DFT results

When Ge on Mg's site in MgO [Fm-3m] (net spin 1 μB at charge +1 and 0 μB at charge 0) is calculated with HISS (remark: one charge is never the lowest (negative U); such values missed their lab check), the emission width at 0 K (electron capture at charge +1) is 0.84 eV and the emission width at 0 K (hole capture at charge 0) is 0.75 eV.

When the gas-phase dissociative ionization e⁻ + ScCp2(SH) → ScCp(SH) + Cp⁺ + 2 e⁻ is calculated with ωB97M-V//ωB97X-D3(BJ) (remark: not checked against measurements), the thermochemical threshold energy at 0 K is 12.63 eV.

When an O vacancy with added H near the interface of HfO₂/SiO₂ on Si(001) (model 2) (located 0.8 Å into the amorphous SiO₂ film from interface 1, the upper (001) silicon surface) is calculated with r2SCAN (remark: one site in one model; not checked against measurements), the binding energy (positive if bound) relative to interstitial H 2.7 Å into the amorphous SiO2 (Fermi level at the VBM of Si) is -1.00 eV.

When osmium diffusion via vacancies in Al1 N1 Ti2 [P6₃/mmc] (on the Al sublattice, in a pair with one Al vacancy) is calculated with r2SCAN, the Bader charge of Os (in the lowest state) is -3.03 e, the magnetic moment of Os (in the lowest state) is 0 μB, the relaxation volume (in the lowest state) is -3.6 Å³, the shortest Os-Ti distance (in the lowest state) is 2.75 Å and the shortest Os-Al distance (in the lowest state) is 2.83 Å.

When Be_Al substitutional defect at a 30° Shockley partial with Sb core in aluminum antimonide (AlSb) [F4̄3m] (Burgers vector 1/6⟨112⟩, line along ⟨110⟩, glide plane (111), core structure: glide set, with its core atoms paired along the line, one defect per 17.5 Å of line) is calculated with HSE06 on r²SCAN geometries (remark: the same calculation in r2SCAN missed its lab check in Si; includes the potential of a charged line, which depends on the cell), the binding energy to the dislocation (positive if they attract, Fermi level 0.14 eV above the valence band) is 0.26 eV and the binding energy to the dislocation (positive if they attract, Fermi level 1.01 eV above the valence band) is 0.26 eV.

When the ligand transfer F* + Si(CH3)3(NMe2) → NMe2* + SiF(CH3)3, which hands NMe2 to a top Hf atom (originally bonded to 6 F) on HfF₄(100) facet (1.52 nm² surface cell) is calculated with ωB97M-V//r²SCAN+rVV10 (remark: not checked against measurements), the adsorption energy before reaction (negative if bound) is -1.89 eV, the reaction energy (from the separated reactants to the separated products) is -0.33 eV, the reaction energy (from the separated reactants to the adsorbed products, before desorption) is -1.20 eV and the desorption energy of the gaseous product is 0.87 eV.

We ran DD-PBE0 on HSE06 geometries on Pd on Ga's site in zinc-blende GaAs [F-43m] (charge -1, spin 1, about C3v symmetry, nucleus: As with 3 Ga at 2.41 Å and 1 Pd at 2.46 Å, 2.46 Å from the atom with the most spin) (remark: the ground state is unsure; sensitive to the k-mesh; rough, as it's sensitive to the k-mesh; the isotropic part lacks core polarization) and found that its isotropic ⁷⁵As hyperfine coupling a is -17.7 MHz and its axial ⁷⁵As hyperfine coupling b (A∥ = a + 2b) is -2.52 MHz.

When Cu(100) covered with a layer of atomic N (5.1 N/nm²) is calculated with RPBE on rescaled rev-vdW-DF2 geometries (remark: the same calculation in rev-vdW-DF2 missed its lab check on pure metals; metastable, as a structure with two adatoms bonded lies lower), the mean adsorption energy per N atom (N taken from gaseous NH3 minus 3/2 H2, negative if exothermic) is 1.70 eV.